DFT results

Calculations on VTaS<sub>5</sub> [Pmm2, orthorhombic] (at 6 GPa) with SevenNet-l3i5 (machine-learned potential) (remark: doubtful) yield a volume per atom of 19 Å^3/atom.
With GGA-PBE, we obtain for ordered In<sub>1.5</sub>Al<sub>0.5</sub>PN [Imm2, orthorhombic] a volume per atom of 20 Å^3/atom.